DFT results

At the PBEsol level, trigonal MnFe2Co (space group P3m1) shows a density of states within about 0.2 eV of the Fermi level of 1.332 states/eV per atom, a mean Fermi velocity of 2.779 10⁵ m/s, a shear modulus (Hill average) of 177.9 GPa, a Young's modulus (Hill average) of 448.9 GPa, an elastic constant C11 of 552.2 GPa and an elastic constant C12 of 211.0 GPa. At the PBE level, the (11-20) surface of hexagonal TaS (space group P-6m2) (film 8.2 angstroms in thickness) shows a density of states within about 0.2 eV of the Fermi level of 0.724 states/eV per atom. According to r2SCAN, the (010) surface of orthorhombic ZrTa2C3 (space group Pmmn) (film 9.1 angstroms in thickness) has a density of states within about 0.2 eV of the Fermi level of 0.202 states/eV per atom. According to LDA, a (100) film of MnP (about 8 Å thick, with Te for the outermost P) has a density of states within about 0.2 eV of the Fermi level of 0.690 states/eV per atom, a spin polarisation near the Fermi level of -34.06 % and a largest spin moment on one atom of 3.045 μB.